Computed values

DFT-PBEsol run on CaMgCu (space group P21/c) finished: bulk modulus = 43 GPa